First-principles data

| Crystal | Space group | System | Functional | Lowest zone-centre optic mode frequency (negative when imaginary) [cm-1] |
|---|---|---|---|---|
| delafossite copper gallium oxide | R-3m | +1% biaxial strain in the (10-10) plane | PET-OMat-S+D3(BJ) (machine-learned potential) | 123.3 |
| MoP | P-6m2 | +1% biaxial strain in the (11-20) plane | PET-OMat-S (machine-learned potential) | 356.8 |